First-principles data

[r²SCAN+rVV10] Li4InGa3O8 (space group P4332): volume = 9.2 Å3/atom
[r²SCAN] hafnium carbide (Hf2C) (space group Fd-3m), (211) surface: γ_surf = 2.63 J/m^2